DFT results

Crystal & Space group & Theory & Remark & ΔH$_{mix}$ relative to Na$_{3}$SI (Pm-3m) and Hg$_{3}$SI (Pm-3m) [meV atom⁻¹] \\
\hline
Na2HgSI & P4/mmm & DFT-r2SCAN & doubtful: the cell and its end members may not have kept one structure & -61.27 \\